Relaxed structures from a DFT study of ClF3 adsorbed on bare hexagonal La2O3(0001)

They can include metastable forms and reference structures, such as a clean host or a free molecule. Learned potentials proposed many of the starting structures, and made any amorphous part.

A slab (ClF3La36O54), relaxed in r2SCAN+rVV10 with the first 45 atoms held:
94
Lattice="11.7859 0 0 -5.893 10.2069 0 0 0 31" pbc="T T F"
O 1.963 1.134 5
O 5.891 1.134 5
O 9.82 1.134 5
O -0.001 4.536 5
O 3.927 4.536 5
O 7.856 4.536 5
O -1.966 7.938 5
O 1.963 7.938 5
O 5.891 7.938 5
La -0.001 2.267 5.603
La 3.928 2.267 5.603
La 7.856 2.267 5.603
La -1.965 5.67 5.603
La 1.963 5.67 5.603
La 5.892 5.67 5.603
La -3.93 9.072 5.603
La -0.001 9.072 5.603
La 3.928 9.072 5.603
O 3.926 0 7.106
O 7.855 0 7.106
O 11.784 0 7.106
O 1.962 3.402 7.106
O 5.891 3.402 7.106
O 9.819 3.402 7.106
O -0.002 6.805 7.106
O 3.926 6.805 7.106
O 7.855 6.805 7.106
La 1.96 1.131 8.585
La 5.888 1.131 8.585
La 9.817 1.131 8.585
La -0.005 4.533 8.585
La 3.924 4.533 8.585
La 7.853 4.533 8.585
La -1.969 7.936 8.585
La 1.96 7.936 8.585
La 5.888 7.936 8.585
O -0.004 2.265 9.241
O 3.924 2.265 9.241
O 7.853 2.265 9.241
O -1.968 5.668 9.241
O 1.96 5.668 9.241
O 5.889 5.668 9.241
O -3.933 9.07 9.241
O -0.004 9.07 9.241
O 3.924 9.07 9.241
O 1.98 1.127 11.029
O 5.888 1.132 11.045
O 9.798 1.126 11.029
O -0.005 4.544 11.005
O 3.902 4.523 11.018
O 7.876 4.523 11.018
O -1.967 7.934 11.031
O 1.958 7.934 11.031
O 5.888 7.956 11.043
La -0.004 2.264 11.691
La 3.93 2.276 11.689
La 7.847 2.276 11.69
La -1.965 5.662 11.672
La 1.957 5.662 11.672
La 5.888 5.655 11.685
La -3.93 9.074 11.686
La -0.004 9.066 11.676
La 3.921 9.074 11.687
O 5.888 3.49 13.077
O -0.003 0.079 13.194
O -1.856 3.383 13.197
O 1.848 3.383 13.196
O -0.004 6.762 13.179
O 3.93 6.756 13.152
O 7.846 6.759 13.153
O -1.964 10.179 13.162
O 1.954 10.18 13.161
La 5.888 1.094 14.616
La -0.005 4.61 14.648
La 2.048 1.098 14.674
La 9.73 1.098 14.677
La 3.936 4.569 14.666
La 7.841 4.569 14.666
La -1.963 7.925 14.663
La 1.954 7.925 14.662
La 5.889 7.936 14.665
O 3.982 2.287 15.098
O 7.794 2.287 15.098
O -3.922 9.043 15.195
O 3.914 9.042 15.191
O -0.004 9.053 15.249
O -1.968 5.677 15.262
O 1.959 5.677 15.263
O 5.889 5.682 15.284
O -0.003 2.291 15.504
F 1.871 1.596 17.141
F 9.906 1.586 17.139
Cl -0.002 1.601 17.228
F 0.003 0.922 18.879

A slab (ClF3La36O54), relaxed in r2SCAN+rVV10 with the first 45 atoms held:
94
Lattice="11.7859 0 0 -5.893 10.2069 0 0 0 31" pbc="T T F"
O 1.963 1.134 5
O 5.891 1.134 5
O 9.82 1.134 5
O -0.001 4.536 5
O 3.927 4.536 5
O 7.856 4.536 5
O -1.966 7.938 5
O 1.963 7.938 5
O 5.891 7.938 5
La -0.001 2.267 5.603
La 3.928 2.267 5.603
La 7.856 2.267 5.603
La -1.965 5.67 5.603
La 1.963 5.67 5.603
La 5.892 5.67 5.603
La -3.93 9.072 5.603
La -0.001 9.072 5.603
La 3.928 9.072 5.603
O 3.926 0 7.106
O 7.855 0 7.106
O 11.784 0 7.106
O 1.962 3.402 7.106
O 5.891 3.402 7.106
O 9.819 3.402 7.106
O -0.002 6.805 7.106
O 3.926 6.805 7.106
O 7.855 6.805 7.106
La 1.96 1.131 8.585
La 5.888 1.131 8.585
La 9.817 1.131 8.585
La -0.005 4.533 8.585
La 3.924 4.533 8.585
La 7.853 4.533 8.585
La -1.969 7.936 8.585
La 1.96 7.936 8.585
La 5.888 7.936 8.585
O -0.004 2.265 9.241
O 3.924 2.265 9.241
O 7.853 2.265 9.241
O -1.968 5.668 9.241
O 1.96 5.668 9.241
O 5.889 5.668 9.241
O -3.933 9.07 9.241
O -0.004 9.07 9.241
O 3.924 9.07 9.241
O 1.949 1.13 11.033
O 5.9 1.14 10.987
O 0.004 4.534 11.049
O 7.865 4.54 11.008
O -1.965 7.938 11.008
O 1.95 7.903 11.039
O 5.885 7.946 11.046
O 9.844 1.128 11.056
O 3.901 4.542 11.062
La 3.95 2.23 11.7
La 0.005 2.289 11.679
La 7.836 2.264 11.73
La 5.916 5.649 11.667
La -1.987 5.689 11.703
La 1.945 5.665 11.669
La -3.894 9.052 11.674
La -0.021 9.105 11.708
La 3.872 9.058 11.653
O 4.093 0.039 13.13
O 11.591 0.032 13.082
O 5.927 3.438 13.093
O 1.936 10.206 13.146
O 1.972 3.29 13.25
O 9.763 3.429 13.216
O -3.902 6.812 13.195
O -0.082 6.795 13.185
O 3.969 6.83 13.185
O -4.904 9.798 13.851
La 3.93 4.59 14.566
La 1.943 7.916 14.627
La 7.843 4.526 14.732
La -0.069 4.58 14.666
La 5.729 7.804 14.69
La 5.777 1.032 14.839
La 9.734 1.155 14.84
La -1.951 7.936 14.8
La 2.042 1.463 14.969
O 1.938 5.651 15.204
O 7.79 2.242 15.338
O -0.075 2.335 15.331
O 5.863 5.615 15.279
O -1.973 5.677 15.342
O 0.069 8.961 15.309
O 3.858 9.071 15.262
O 4.037 2.485 15.359
F -2.374 10.05 15.924
F -4.055 7.991 16.123
Cl -5.258 9.49 17.148
F 11.293 0.386 17.77
